Simulation summary

a 5-layer stack of WSe2 in AbA BcB CaC AbA CaC stacking (sites lettered from the bottom, anions in capitals) was studied in r2SCAN+rVV10 (remark: not checked against measurements), where its ⟨φ⟩_2 − ⟨φ⟩_1 (layer averages of the electrostatic potential at the atoms, numbered from the lowest layer) equals -40.2 mV, its number of electrons transferred per unit area from layer 1 to layer 2 above it equals 1.34 ×10¹² cm⁻², its ⟨φ⟩_3 − ⟨φ⟩_2 (layer averages of the electrostatic potential at the atoms, numbered from the lowest layer) equals -48.6 mV, its number of electrons transferred per unit area from layer 2 to layer 3 above it equals 1.44 ×10¹² cm⁻², its ⟨φ⟩_4 − ⟨φ⟩_3 (layer averages of the electrostatic potential at the atoms, numbered from the lowest layer) equals -47.7 mV and its number of electrons transferred per unit area from layer 3 to layer 4 above it equals 1.46 ×10¹² cm⁻². Within r2SCAN + T-matrix and Boltzmann transport, La substituting for In (La<sub>In</sub>) in ZnInGaO<sub>4</sub> (space group No. 160) (ordered model, neutral, 1e20 defects/cm³) (remark: this method missed its lab check; the real, disordered material conducts heat much less well) is found to have an average inverse relaxation time for phonon-defect scattering at 0.5 THz of 0.0086 ns⁻¹, an average inverse relaxation time for phonon-defect scattering at 1 THz of 0.19 ns⁻¹, an average inverse relaxation time for phonon-defect scattering at 1.5 THz of 31 ns⁻¹, an average inverse relaxation time for phonon-defect scattering at 2 THz of 5.9 ns⁻¹, an average inverse relaxation time for phonon-defect scattering at 3 THz of 31 ns⁻¹ and an average inverse relaxation time for phonon-defect scattering at 4 THz of 46 ns⁻¹. the gas-phase dissociative ionization e⁻ + Me2CO → CH3CO⁺ + CH3 + 2 e⁻ (parent molecule: acetone) was studied in B2GP-PLYP-D3(BJ)//ωB97X-D3(BJ) (remark: this method's mean absolute error is over its lab check's limit), where its thermochemical threshold at 0 K equals 10.39 eV. Within r2SCAN+rVV10, the etch reaction ZnF2(s) + 2 H(Me2amd)(g) → Zn(Me2amd)2(g) + 2 HF(g) (Me2amd = N,N'-dimethylacetamidinate) of ZnF<sub>2</sub> (bulk) (space group P42/mnm) is found to have a ΔE<sub>overall</sub> per atom removed of 2.78 eV.